We ran HSE06 ΔSCF on r2SCAN+rVV10 geometries on an O atom (in C2H6GaO3; bonded to C and O) of the adsorbed product of the step O-GaMe2* + O3 → O-GaMe(OOOMe)* (earlier: GaMe3 binds at O-H and loses Me as CH4) on α-cristobalite SiO2(101) with 4.9 single silanols per nm² (coverage 0.61 per nm²) (remark: not checked against measurements; the product may have lower forms) and found that its O 1s core-level shift (CLS) from O bonded to O in the free O3 molecule is -2.68 eV. When an O atom (bonded to 3 Hf at 2.00 to 2.12 Å; 2.6 Å from the defect's centre; 4.5 Å into the amorphous HfO2 from the SiO2/HfO2 interface nearest the channel's upper face) at an O vacancy (charge +2; 3.5 Å into the amorphous HfO2 from the SiO2/HfO2 interface nearest the channel's upper face) in a stack of HfO2 on SiO2/Si(001) is calculated with r2SCAN ΔSCF on HSE06 geometries (remark: atoms' shifts narrowly missed their lab check; one small model of the interface; atoms move off their sites; the defect has rebonded away from its first site; a final state kept from drawing electrons into an empty level; includes this model's interface dipole), the O 1s core-level shift relative to the mean binding energy inside the defect-free amorphous SiO2 on the channel's upper face is -1.49 eV. When an O atom (bonded to 4 Hf at 2.05 to 2.76 Å; 4.0 Å from the defect's centre; 3.9 Å into the amorphous HfO2 from the other interface) at interstitial H (charge -1; 6.6 Å into the amorphous HfO2 from the interface) in a stack of HfO2 (amorphous) on WSe2 (monolayer) is calculated with HSE06 ΔSCF on HSE06+D3(BJ) geometries (remark: atoms' shifts narrowly missed their lab check; one small model of the interface; includes a wider rearrangement of the stack), the O 1s core-level shift (CLS) referenced to the same atom in the defect-free cell is -0.08 eV. We ran HSE06 ΔSCF on r2SCAN geometries on an O atom (neighbours Ga at 1.84 Å (which has 4 O), Zn at 1.96 Å (4 O), Zn at 2.02 Å (4 O), Ga at 2.12 Å (4 O); 2.95 Å from the defect) at an O vacancy holding one H (charge +1; as H on metal; the missing O was bonded to 2 Ga and 1 Zn; nearest metals Zn at 1.9 Å, Ga at 2.0 Å, Ga at 2.4 Å, Zn at 3.2 Å and Ga at 3.3 Å) in a-GaZnO (Ga:Zn = 1:2) (remark: not checked against measurements; a learned potential made the glass; without the cell's charged background, about 0.2 eV higher per unit of positive charge) and found that its O 1s XPS binding energy shift vs. the mean over O atoms in the defect-free film is 0.54 eV. We ran HSE06 ΔSCF on r2SCAN geometries on an O atom (of a hydroxyl; neighbours Ga at 1.88 Å (which has 5 O), Zn at 1.90 Å (4 O); H at 0.989 Å; 0.99 Å from the defect) at interstitial H (charge +1; as a hydroxyl; nearest metals Ga at 2.4 Å, Zn at 2.5 Å, Zn at 2.6 Å, Ga at 2.7 Å and Ga at 3.0 Å) in a-GaZnO (Ga:Zn = 2:1) (remark: a learned potential made the glass; includes a lasting rearrangement of the glass; without the cell's charged background, about 0.2 eV higher per unit of positive charge) and found that its O 1s XPS binding energy shift vs. the mean over O atoms in the defect-free film is 0.38 eV. We ran PBEsol ΔSCF on r2SCAN+rVV10 geometries on an O atom (bonded to Mo) of intact adsorbed MoO2Cl2 on hydroxyl-terminated hexagonal La2O3(0001) with a surface OH density of 10.0 nm⁻² (0.83 nm⁻² coverage) (remark: its lab check passed, but had no case like this; one of several forms of this termination; the surface is metastable, as it has a lower form; partly dissociated, with a bond stretched by over 18%; the substrate's O line converged slowly; a bond of the surface opens; a little less sure, as it converged slowly) and found that its O 1s BE shift from the substrate signal is 2.01 eV. When an O atom (bonded to Mo; accepting an H bond from O) of intact adsorbed MoO2Cl2 on hydroxylated (001) face of monoclinic-phase HfO2 bearing 7.6 bridging OH groups per square nanometer (0.95 nm⁻² coverage) is calculated with HSE06 ΔSCF on r2SCAN+rVV10 geometries (remark: not checked against measurements), the O 1s binding energy shift relative to O bonded to Mo in gas-phase MoO2Cl2 is -1.77 eV. We ran PBEsol ΔSCF on r2SCAN+rVV10 geometries on an O atom (bonded to H and C, and to Ga of the surface; donating 2 H bonds to O) of intact adsorbed MeOH on hydroxylated β-Ga2O3(010) surface with 5.8 terminal and 5.8 bridging OH groups per nm² (0.73 nm⁻² coverage) (remark: not checked against measurements) and found that its O 1s core-level shift relative to O bonded to H and C in gas-phase methanol is -0.56 eV. When an O atom (bonded to 2 Hf at 1.90 to 1.95 Å with an angle of 140°; 2.5 Å from the defect's centre; 2.7 Å into the monoclinic HfO2(001) from the electrode's outer plane) at an O vacancy (1.9 Å into the monoclinic HfO2(001) from the electrode's outer plane) in a stack of TaN(001)/m-HfO2(001)/TaN(001) stack is calculated with PBEsol ΔSCF on r2SCAN geometries (remark: atoms' shifts narrowly missed their lab check; one small model of the interface; the stack has a lower, rebuilt form; atoms move off their sites; the shift's zero is unsure by a few tenths of an eV), the ΔEB(O 1s) with respect to the mean EB 3 to 5.5 Å from the metal in monoclinic HfO2(001) without the defect is -1.04 eV, the initial-state O 1s binding-energy shift with respect to the mean peak position 3–5.5 Å from the metal in monoclinic HfO2(001) without the defect is -0.84 eV and the O 1s ΔBE, final-state part (ref. mean line 3–5.5 Å from the metal in defect-free m-HfO2(001)) is -0.20 eV. We ran PBEsol ΔSCF on HSE06 geometries on an O atom (bonded to 2 Si at 1.60 to 1.61 Å with an angle of 153°; 3.2 Å from the defect's centre; 2.8 Å into the amorphous Si4O5N2 from the interface) at a Si dangling bond (backed by three Si, a model of the Pb1 centre) with added F (charge 0; 0.4 Å into the Si from the interface) in a stack of Si4O5N2 film on the Si(001) substrate (remark: atoms' shifts narrowly missed their lab check; one small model of the interface) and found that its O 1s core-level shift (CLS) referenced to the same atom in the defect-free cell is -0.08 eV, its O 1s core-level shift in the initial-state approximation, with respect to the same atom in the absence of the defect is -0.18 eV and its final-state (screening) contribution to the O 1s binding energy shift relative to the same atom in the defect-free structure is 0.10 eV. When an O atom (bonded to 3 Al at 1.72 to 1.83 Å; 2.3 Å from the defect's centre; 2.6 Å into the amorphous Al2O3 from the interface) at an O vacancy (charge 0; 4.2 Å into the amorphous Al2O3 from the interface) in a stack of amorphous HfO2 on amorphous Al2O3 is calculated with r2SCAN ΔSCF on HSE06 geometries (remark: atoms' shifts narrowly missed their lab check; one small model of the interface), the O 1s BE shift (reference: mean peak position inside the amorphous Al2O3, defect absent) is 0.15 eV. We ran RPBE ΔSCF on r2SCAN+rVV10 geometries on an O atom (in C11H10Co2O5; bonded to C) of the adsorbed product of the step CCTBA → CO* + C11H10Co2O5* (CCTBA dissociates at its Co-C bond) on pristine molybdenum (110) substrate (0.89 nm⁻² coverage) (remark: not checked against measurements; the product may have lower forms; a charge-transfer final state, so the main line may lie higher) and found that its ΔEB(O 1s) + Φ(adsorbate-free surface), relative to gaseous Co2(CO)6(HC≡CtBu), O bonded to C is -2.21 eV. We ran HSE06 ΔSCF on r2SCAN geometries on an O atom (neighbours In at 2.10 Å (which has 6 O), In at 2.22 Å (6 O), In at 2.24 Å (6 O), In at 2.30 Å (5 O); 2.74 Å from the defect) at an O vacancy holding one H (charge -1; as H on metal; the missing O was bonded to 4 In; nearest metals In at 1.9 Å, In at 1.9 Å, In at 2.2 Å, In at 2.7 Å and In at 3.9 Å) in amorphous mixed oxide of indium, gallium and zinc in the atomic proportions 4:1:1 (remark: not checked against measurements; a learned potential made the glass; it may ionize in a larger cell; metals trap two of the electrons, and in HSE06 such forms are almost never as stable as charge +1; without the cell's charged background, about 0.2 eV higher per unit of positive charge) and found that its O 1s XPS binding energy shift vs. the mean over O atoms in the defect-free film is -0.27 eV. When an O atom (in AlHO; bonded to H and Al) of the adsorbed product of the step (O)2AlMe* + H2O → (O)2Al(OH)* + CH4 (earlier: AlMe3 monomer binds at O-H and loses Me as CH4, then the grafted group loses Me as CH4 to another O-H) on hydroxyl-terminated α-Al2O3(0001) at a bridging OH coverage of 15.3 nm⁻² (0.73 nm⁻² coverage) is calculated with r2SCAN ΔSCF on r2SCAN+rVV10 geometries (remark: not checked against measurements; the product may have lower forms), the shift in O 1s core ionisation energy relative to oxygen attached to 2 H in H2O gas is -4.14 eV and the initial-state O 1s chemical shift referenced to O bonded to 2 H atoms in the free H2O molecule is -2.07 eV.